Q: What does TASK give for a Ge dangling bond (backed by two Si and one Ge) with N in place of the Ge near the interface of SiO2 on relaxed Si0.25Ge0.75(001) (Si0.25Ge0.75 side of interface 1, d = 1.4 Å) (remark: one site in one model; a metastable level in HSE06; the same calculation in HSE06 missed its lab check)?
A: The defect transition level (0/-1) above EV of Si0.25Ge0.75 is 0.81 eV.